DFT results

HfPd7 [Fm-3m], under 3 GPa pressure by DFT (r2SCAN) => B0 206 GPa
PdNi2B [Cmcm] by MACE-MPA-0 (machine-learned potential) => B0 202 GPa
Cd5ZnSe4Te2 [P3m1] by Stillinger-Weber (force field) => B0 50 GPa
Mg2C [Fm-3m] by DFT (PBEsol) => B0 96 GPa; vs experiment: bulk modulus 87 GPa (cubic)
LiO2I [P42/ncm] by rev-vdW-DF2 => B0 42 GPa
Au3Cu3Sn2 [Pmmm] by PET-OMat-S (machine-learned potential) => B0 98 GPa
MgZn2SeTe2 [P3m1] by PET-OMat-S (machine-learned potential) => B0 42 GPa
LaCo2P [Cmmm] by MACE-MPA-0 (machine-learned potential) => B0 116 GPa
Rh2ZnCoBi8 [I4/mmm] by DFT (PBEsol) => B0 84 GPa
Rb2O [Pnma] by DFT (PBEsol) => B0 21 GPa
Ti4VGe3 [I4/mcm] by PET-OMAD-S (machine-learned potential) => B0 141 GPa
Ti3NbMn4 [C2/m] by PET-OMat-S (machine-learned potential) => B0 173 GPa
Ba2BiAsO6 [Fm-3m] by DFT-LDA => B0 145 GPa
PtSTe [F-43m] by SevenNet-0 (machine-learned potential) => B0 24 GPa
YNiAl4Si2 [R-3m] by PET-OMat-S (machine-learned potential) => B0 82 GPa
Sr6SnSiO2 [P4/mmm], at the lattice parameters of Ca6SnSiO2 by DFT (r2SCAN) => B0 112 GPa
Cs2TeCl4I2 [I4/m] by DFT (r2SCAN) => B0 12 GPa
Pd4NiAuIn6 [I4/mmm] by DFT (r2SCAN) => B0 123 GPa
Ru3Mo4 [I4/mmm] by MACE-MPA-0 (machine-learned potential) (remark: doubtful: it relaxed to a cell whose proportions differ from the given one's by over 8%) => B0 266 GPa
CdGa2O4 [P-42m] by hybrid DFT (HSE06) => B0 101 GPa
Gd4BiSbN4 [P4/mmm] by DFT (r2SCAN) => B0 44 GPa
Ir2Pt [P-3m1] by DFT (PBEsol) => B0 351 GPa
Ca2In6Cd [P-3m1] by DFT (r2SCAN) => B0 45 GPa
MgY2Ag [P4mm] by PET-OMat-S (machine-learned potential) => B0 45 GPa